DFT results

Within r2SCAN, Ti on Hf's site near the interface of amorphous HfO2 on amorphous SiO2 (0.4 Å into the amorphous HfO2 from interface 2, at a site bonded to 7 O) (remark: one site in one model; not converged with the cell's size; the same calculation in HSE06 missed its lab check) is found to have a 0/-1 CTL referenced to the VBM of amorphous HfO$_{2}$ of 2.70 eV.
H interstitial near the amorphous HfO$_{2}$/amorphous Al$_{2}$O$_{3}$ interface (host a-HfO$_{2}$, depth from interface 2: 4.5 Å, bonded neighbors: 1 O at q = +1, 2 Hf at q = -1) was studied in TASK (remark: one site in one model; a metastable level in HSE06; the H stays a proton, with its electrons on the stack's own atoms; the same calculation in HSE06 missed its lab check), where its +1/0 CTL referenced to the VBM of amorphous HfO$_{2}$ equals 4.47 eV.